First-principles data

tetragonal gadolinium tin oxide (GdSnO) (space group P4/nmm) was studied in hybrid DFT (HSE06), where its wavenumber of the lowest-lying optical phonon at the Brillouin zone centre (negative if imaginary) equals 41.82 cm^-1.
Sr3VAsO8 (space group R3m) was studied in DFT-PBEsol, where its average ε∞ equals 3.676, its mean long-wavelength refractive index equals 1.917 and its extraordinary minus ordinary refractive index equals 0.015.
cubic ordered Ge0.375Sn0.625 (space group P-43m) was studied in PET-OMAD-S (machine-learned potential), where its cell volume per atom equals 30.0 Å3/atom.
cubic ordered RbMg0.5Cd0.5F3 (space group Fm-3m) (biaxially strained by +0.75% in the (001) plane) was studied in SevenNet-l3i5 (machine-learned potential), where its cell volume per atom equals 16.1 Å3/atom.
monoclinic Ti4NO (space group P2/m) (in the unit cell of Ti4CO) was studied in DFT-PBEsol, where its avg. NN distance rNN equals 2.085 angstrom and its N-site bond length averaged over the 6 nearest neighbours equals 2.083 angstrom.
Within r²SCAN+rVV10, tetragonal strontium lanthanum niobium oxide (SrLaNb2O6) (space group I-42m) is found to have a density of states N(E) averaged over approximately EF ± 0.2 eV of 0.355 states/eV per atom.
Within DFT (r2SCAN), rhombohedral K3Rb3TeS2Se3 (space group R3) is found to have a cell volume per atom of 37.2 Å3/atom.
Within SG4, rock salt hafnium carbide ((111) in-plane biaxial strain of +3%, no out-of-plane cell relaxation) is found to have a density of states N(E) averaged over approximately EF ± 0.2 eV of 0.149 states/eV per atom, a strain energy of 40.26 meV/atom and a mean biaxial stress (tension positive) of 16.62 GPa.
MnSb2 (space group I4/mcm) was studied in hybrid DFT (HSE06), where its magnetization M equals 1.27 Bohr magnetons per atom.
monoclinic tungsten gold selenide (WAuSe4) (space group P2/m) (in the unit cell of CrAuSe4) was studied in DFT (r2SCAN), where its density of states N(E) averaged over approximately EF ± 0.4 eV equals 0.424 states/eV per atom and its maximum phonon frequency at Γ (simulation cell) equals 226.2 cm^-1.
Within hybrid DFT (HSE06), monoclinic hafnium niobium molybdenum carbide (Hf4NbMoC6) (space group C2/m) is found to have a cell volume per atom of 11.8 Å3/atom.
Within WC, tetragonal silver gallium iodide (AgGaI4) (space group I-4) (under 3 GPa pressure) is found to have a cell volume per atom of 32.3 Å3/atom.